Calculated properties

w-BN [P63mc], -3% uniaxial strain along [11-20]
functional: non-SCC DFTB (tight binding)
total energy per atom referenced to zero strain: 13.37 meV per atom
tension-positive uniaxial stress: -23.47 GPa

In2GeS [R-3m]
functional: HSE
formation enthalpy: -0.11 eV/atom

NiCo3Rh2Ti2 [Fmmm]
functional: PBEsol+DMFT
largest screened d-shell local moment in the paramagnetic phase: 0.450 μB
largest instantaneous d-shell moment m_inst: 1.590 μB
quasiparticle mass renormalization: 1.599

Cu2SrO3 [Pmmn], -0.5% axial strain in the [001] direction
functional: r²SCAN
remark: doubtful: the result may have an error that comes from the set-up or the analysis
lowest ω_opt(Γ) (< 0 if imaginary): 123.0 cm-1

Hf2SiO [P63/mmc], +1.5% equibiaxial strain in (0001)
functional: PET-OMat-S (machine-learned potential)
lowest ω_opt(Γ) (< 0 if imaginary): 56.31 cm-1

TlGaPBi [Cc]
functional: GGA-PBEsol
lowest ω_opt(Γ) (< 0 if imaginary): 23.61 cm-1

Bi2Ag3K3 [R-3m]
functional: r2SCAN-L
me*: 0.25 m_e

Ir2AsPO8 [Imm2]
functional: MACE-MPA-0 (machine-learned potential)
elastic-constant Debye temperature TD: 374.9 K

CuPdSrGe2 [I-4m2], at 8 GPa
functional: HSE
remark: without LO-TO splitting
highest-frequency Γ mode without LO–TO splitting: 237 cm-1

ScTe [P63/mmc], +0.8% biaxial strain in the (0001) plane
functional: r²SCAN
lattice strain perpendicular to the (0001) planes: -0.841 %

NaKCsSb [P-3m1], -4.5% axial strain in the [11-20] direction
functional: HSE
computed min. direct gap: 0.892 eV
total energy per atom referenced to zero strain: 6.908 meV per atom
tension-positive uniaxial stress: -1.190 GPa

ordered Hg0.75Zn0.25Te [Pm], -3.6% strain along [100], no Poisson relaxation
functional: r²SCAN
remark: without LO-TO splitting
highest-frequency Γ mode without LO–TO splitting: 182 cm-1

SrIn5 [P6/mmm]
functional: mBEEF
formation enthalpy: -0.31 eV/atom

GaAgZn2 [P4/mmm]
functional: HSE
near-Fermi-level density of states (DOS, window half-width ≈ 0.2 eV): 0.301 states/eV per atom

Sr3Sn2O7 [Cmmm], on the lattice of Ba3Sn2O7
functional: r²SCAN
⟨dNN⟩: 2.221 angstrom
d_avg (Sr site to first-shell neighbours): 2.851 angstrom

Zr3Cu4Ga2 [P-62m]
functional: HSE
remark: without LO-TO splitting
highest-frequency Γ mode without LO–TO splitting: 247 cm-1